Task: estimate the DFT (r2SCAN) result for Sr6AgN in C2/m, No. 12.
Answer: calculated E_g 0.00 eV

Q: What does optB88-vdW give for La4S2TeSeH4 in C2/m (+0.8% biaxial strain in the (001) plane)?
A: The calculated E_g is 2.00 eV.

Task: estimate the hybrid DFT (HSE06) result for Mg3PtGa3Ge2 in P-62m, No. 189.
Answer: calculated E_g 0.00 eV

Q: What does hybrid DFT (HSE06) give for Ca2ZnSnN in P4/mmm, No. 123 (lattice parameters set to Ca2MgSnN values)?
A: The calculated E_g is 0.00 eV.

Q: What does DD-RSH-CAM give for AlBN2 in Pmn21?
A: The calculated E_g is 6.51 eV.

Task: estimate the WC result for LiLuC in F-43m, No. 216 (lattice parameters set to LiScC values).
Answer: calculated E_g 0.64 eV

Q: What does SG4 give for YRhNiIn in Imm2, No. 44?
A: The calculated E_g is 0.00 eV.

Q: What does MS0 give for L21 NbRu2Al ((001) in-plane biaxial strain of +0.5%)?
A: The calculated E_g is 0.00 eV.

Q: What does DD-RSH-CAM give for MgCd2F6 in P-31m?
A: The calculated E_g is 9.63 eV.

Q: What does M06-2X give for Ag3ScCl6 in R-3, No. 148?
A: The calculated E_g is 7.26 eV.

Q: What does hybrid DFT (HSE06) give for W2Nb4C5Si in P3m1, No. 156?
A: The calculated E_g is 0.00 eV.

Task: estimate the DFT-PBEsol result for Sc3RuLi2 in P4/mmm, No. 123.
Answer: calculated E_g 0.00 eV

As measured, CdGa2Se4 (I-4) has a band gap of 2.43 eV (defect chalcopyrite, 298 K).
Q: What does r²SCANh give for defect chalcopyrite CdGa2Se4?
A: The calculated E_g is 2.50 eV.

Task: estimate the DFT (LDA) result for AuPbCl3 in Pm.
Answer: calculated E_g 2.94 eV

Task: estimate the MS2 result for GaAl3SbAs3 in P3m1, No. 156.
Answer: calculated E_g 0.42 eV

Experiment gives unstrained HfO2 (phase not stated) a band gap of 5.68 eV.
Task: estimate the PBE0 result for anatase HfO2 (uniaxial strain ∥ [001]: -1%).
Answer: calculated E_g 6.80 eV

Q: What does hybrid DFT (HSE06) give for PtPdNi2Si2 in P4mm, No. 99 (uniaxial strain ∥ [001]: -0.8%)?
A: The calculated E_g is 0.00 eV.

Q: What does rev-vdW-DF2 give for AlAsSiS in P3m1, No. 156?
A: The calculated E_g is 1.02 eV.

Task: estimate the hybrid DFT (HSE06) result for Sc2SSe2 in Immm, No. 71 (under 2 GPa pressure).
Answer: calculated E_g 1.13 eV

Q: What does LAK give for HfTe4 in P4/mcc?
A: The calculated E_g is 0.00 eV.

Q: What does r²SCAN0 give for Zr3SSe5 in P3m1, No. 156?
A: The calculated E_g is 1.91 eV.

Task: estimate the DFT (LDA) result for TiAs2O6Cl2 in P-3, No. 147.
Answer: calculated E_g 3.10 eV

Task: estimate the DFT-PBEsol result for ZrTi2GeO8 in I-4, No. 82 (lattice parameters set to Hf2ZrGeO8 values).
Answer: calculated E_g 2.21 eV

Q: What does DFT-PBEsol give for YSc4InN6 in Pmmm?
A: The calculated E_g is 0.32 eV.

Task: estimate the hybrid DFT (HSE06) result for MgCd2WO6 in R3, No. 146 (under 7.5 GPa pressure).
Answer: calculated E_g 4.13 eV

Task: estimate the LDA (VWN) result for ScInN2 in P-4m2, No. 115.
Answer: calculated E_g 1.22 eV

Q: What does DFT-PBEsol give for Hg6S3Se2Te in P31m, No. 157 (lattice parameters set to Cd6S3Se2Te values)?
A: The calculated E_g is 0.00 eV.

Q: What does HISS give for In7P2As3Sb2 in R3m, No. 160?
A: The calculated E_g is 0.23 eV.

Q: What does PBEsol+DMFT give for D03 Fe3Ge?
A: The calculated E_g is 0.00 eV.

Task: estimate the DFT (r2SCAN) result for Sn2Ge3Se6 in C2, No. 5.
Answer: calculated E_g 0.00 eV

Q: What does DFT-PBEsol give for Fe6Ir2RhAu3 in C2/m?
A: The calculated E_g is 0.00 eV.

Q: What does DSH+SOC give for Rb2LiTlI4 in P2/m, No. 10?
A: The calculated E_g is 4.72 eV.